First-principles data

HSE06 gives Cd substituting for V in MgV2O4 (space group I41/amd) (1 in 8) a total spin magnetic moment of the cell of 1 μB and a highest spin magnetic moment among all atomic sites of 1.648 μB.
HSEsol predicts that the Ru_Co defect (next to 2 Co and 10 Cu) in intermetallic Co2PtCu5 (space group Cmmm) (1 in 8) (remark: doubtful) has a total spin magnetic moment of the cell of 17.4 μB.
r2SCAN predicts that the V_Cl^0 defect in AgFr2SbCl6 (space group Fm-3m) (30-atom cell) has a total spin magnetic moment of the cell of 1 μB and a highest spin magnetic moment among all atomic sites of 0.378 μB.
B1WC gives substitutional vanadium on the Se site (site 2 of 2) in 3R-gallium(II) selenide (1 in 14) a total spin magnetic moment of the cell of 5 μB and a highest spin magnetic moment among all atomic sites of 3.123 μB.
r2SCAN predicts that the V_K^0 defect (site 2 of 3) in ordered Cs0.5K1.5AuSb (space group Pm) (32-atom cell) has a total spin magnetic moment of the cell of 0.998 μB and a highest spin magnetic moment among all atomic sites of 0.081 μB.
PBEsol predicts that the V_As^0 defect (site 1 of 2) in Ga3NPAs (space group P3m1) (36-atom cell) (remark: doubtful: the moment doesn't fit the electron count, so bands are partly filled on this k-mesh) has a total spin magnetic moment of the cell of 0.875 μB and a highest spin magnetic moment among all atomic sites of 0.146 μB.
LDA predicts that the Bi_Te defect (site 2 of 3) in ordered Cd0.8Hg0.2Se0.4Te0.6 (space group Cm) (1 in 9) (remark: doubtful: the moment doesn't fit the electron count, so bands are partly filled on this k-mesh) has a total spin magnetic moment of the cell of 0.556 μB and a highest spin magnetic moment among all atomic sites of 0.087 μB.
PBEsol gives the V_O^0 defect (site 4 of 5) in potassium neodymium tungstate (space group C2/m) (24-atom cell) a total spin magnetic moment of the cell of 8 μB and a highest spin magnetic moment among all atomic sites of 3.113 μB.